Computed values

crystal, case, method, remark, result
unmodified (1̄11) face of monoclinic-phase HfO₂, "etch step *HfF + HF(g) → *HfF-F + H (on 1 O) (HF splitting its H-F bond; once the site has reacted with 1 HF), 1.31 nm² slab cell", r2SCAN+rVV10, not checked against measurements; a higher saddle may lie on the way; the saddle covers only a later part of the step; the saddle covers only part of the step, reverse activation energy 0.05 eV
Nb on W's site beside an adatom of H in free-standing monolayer 2H-WSe2, -, r2SCAN+rVV10, the same atoms are lower as another defect; such values missed their lab check, "(0/-) CTL above the VBM 1.82 eV; (0/-) CTL below the CBM -0.11 eV; Fermi-level position of the 0/-1 charge-state transition, with the vacuum level as zero -3.53 eV"
"TiN(111), with a full layer of O in the places of the next N, after adsorbing 9.7 F per nm²", "removal of one surface atom as TiF4(g), 0.93 nm² slab cell", RPBE//r2SCAN+rVV10, "not checked against measurements; a rebuilt layer, which a real surface needn't reach; an upper bound", "lowest-energy removal cost among the sites examined, any ligands taken off the surface -0.12 eV"
SiBrI adsorbed on C54-TiSi₂(111) with Si termination, -, rev-vdW-DF2, "this method missed its lab check; some starts fell apart, so it may be short-lived", "formation energy relative to HBr(g), SiH₄(g), HI(g) and H₂(g) -2.28 eV"
hexagonal NiSb, "single-crystalline, (112̄0) top surface, in-plane current with I ⟂ [0001], specularity parameter p = 0 at all surfaces", r2SCAN + a Boltzmann size-effect model, not checked against measurements; its bulk resistivity comes from a calculation that missed its lab check, "ρ_film (5 nm, 295 K) 17.3 uOhm cm; ρ_film (10 nm, 295 K) 12.8 uOhm cm; ρ_film (20 nm, 295 K) 10.3 uOhm cm"
gas-phase dissociation Ti(NH2)2(NMe2)2⁺ → Ti(NH2)2(NMe2)⁺ + NMe2, -, ωB97M-V//ωB97X-D3(BJ), not checked against measurements, ΔE of dissociation at 0 K 2.27 eV
the aqueous cleavage of the Al-N bond of [Al(OH)3-NH2]⁻ (a cluster model of AlN in an alkali) by H2O2 (keeping its O-O bond), "3 further explicit waters, etchant at 1 mol/L, a path on which the metal first binds the new group", DLPNO-CCSD(T)/CBS//B3LYP-D4 plus ωB97M-V/SMD solvation, "this method missed its lab check; the metal has fewer neighbors than in many solids, so may react far more easily than its film; the metal may hold too few waters; ωB97M-V's barriers on metals are below measured ones", "free energy of activation ΔG_act (25 °C, max. rise from reactants or any prior minimum) 43.7 kJ mol⁻¹; log10 of the reaction rate per bond in 1/s from the Eyring equation at 25 °C with 1 M etchant 5.1"
the gas-phase reaction cyclo[CH(CH3)CH2CH2CH2CH2CH2] → cyclo[CH(CH3)CH2CH2CHCHCH2] + H2, -, RPBE//PBE0-D3(BJ), not checked against measurements, reaction enthalpy ΔrH at T = 298 K 97.3 kJ mol⁻¹